Task: estimate the r2SCAN+rVV10 result for the band of the bend of GeH bonded to three Ge (6 modes per cell) at the reacting site before the step O-H* + HfCl4 → O-HfCl3* + HCl on Ge(100)-(2×1), with one OH and one H on each dimer, and every OH on the same side of the row (1.3 nm² cell).
Answer: ν̃_harm of the band's lowest-wavenumber component 529 cm-1 and harmonic wave number of the uppermost mode in the band 557 cm-1